{"compound": "B2 RhIn", "system": "Ge_In, 1 in 16", "method": "MACE-MPA-0 (machine-learned potential)", "substitutional energy [eV]": 0.29}
{"compound": "Ti4SbN2S", "space_group": "P-6m2, hexagonal", "system": "(11-20) face, 6.4 Å film", "method": "r²SCAN+D3(BJ)", "D(E) averaged from about 0.2 eV below to about 0.2 eV above E_F [states/eV per atom]": 0.566}
{"compound": "Sc2CoAl3", "space_group": "P6_3/mmc, hexagonal", "system": "Ni_Co, 25% Ni", "method": "DFT (LDA)", "D(E) averaged from about 0.4 eV below to about 0.4 eV above E_F [states/eV per atom]": 0.813}
{"compound": "La3Ga3Al8", "space_group": "Immm", "system": "Pb substituting for Ga (12-fold site), 1 in 9", "method": "DFT (r2SCAN)", "D(E) averaged from about 0.4 eV below to about 0.4 eV above E_F [states/eV per atom]": 0.343}
{"compound": "NaSbS2", "space_group": "C2/m, monoclinic", "method": "hybrid DFT (HSE06)", "optical absorption threshold at 10 per micron [eV]": 2.411, "reflectance (589 nm) [%]": 30.75, "real refractive index (589 nm)": 3.486, "589 nm extinction coefficient": 0.110, "real refractive index (193 nm)": 1.465, "193 nm extinction coefficient": 2.620}
{"compound": "CuAsF5", "space_group": "C2/c", "method": "DFT (LDA)", "remark": "not the ground state; doubtful: it includes the strain energy of another functional's geometry", "formation energy from the elements [eV/atom]": -1.86}
{"compound": "NbMo3S7Se", "space_group": "Cm, monoclinic", "system": "V_Mo^0 (next to 6 S), 24-atom cell", "method": "r²SCAN+D3(BJ)", "remark": "doubtful: the cell, or its vacuum, may be too small for this result", "average nearest-neighbor outward relaxation at the defect site [Å]": 0.122, "largest atomic shift in the host crystal [Å]": 0.633}
{"compound": "LaIr2In2", "space_group": "I4/mmm, tetragonal", "system": "(100) face, 8.6 Å film", "method": "r²SCAN+SOC", "D(E) averaged from about 0.2 eV below to about 0.2 eV above E_F [states/eV per atom]": 0.592}
{"compound": "Ta2AgAl3", "space_group": "P6_3/mmc, hexagonal", "system": "(10-10) face, 13.4 Å film", "method": "hybrid DFT (HSE06)", "vacuum work function [eV]": 4.26}
{"compound": "In5Ga3Te3Se5", "space_group": "P1, triclinic", "system": "V_Se^0 (site 2 of 5), 32-atom cell, from the pure elements", "method": "HSE06+D3(BJ)", "remark": "doubtful: it includes the strain energy of another functional's geometry", "E_f [eV]": 3.06}
{"compound": "BaSr4InAl5", "space_group": "P-6m2, hexagonal", "system": "Sn_Al (3-fold site), 1 in 20", "method": "DFT (r2SCAN)", "lattice parameter along the a axis [Å]": 5.892, "length of lattice vector c [Å]": 11.08, "mean dopant-site bond length (CN = 3) [Å]": 2.860, "change in average atomic volume [%]": 0.270}
{"compound": "Sc4AsS2", "space_group": "Cmcm", "method": "vdW-DF2", "calculated E_gap [eV]": 0.00}
{"compound": "HfTiF6", "space_group": "Fm-3m, cubic", "system": "Lu_Hf, 1 in 4", "method": "DFT (r2SCAN)", "DOS spin polarization near E_F [%]": 99.99, "net spin magnetic moment per cell [μB]": 7, "maximum site-projected spin moment [μB]": 1.461}
{"compound": "Nb4W3", "space_group": "Cm", "system": "(010) surface, 4.8 Å film", "method": "DFT-PBEsol", "surface formation energy [J/m²]": 3.32}
{"compound": "RbAgO2", "space_group": "C2/c, monoclinic", "system": "(100) face, 6.5 Å film", "method": "hybrid DFT (HSE06)", "calculated minimum direct energy gap [eV]": 3.351}
{"compound": "delta′-Ti2N", "space_group": "I41/amd", "system": "Al substituting for Ti, 12.5% Al", "method": "DFT-PBEsol", "D(E) averaged from about 0.4 eV below to about 0.4 eV above E_F [states/eV per atom]": 0.495}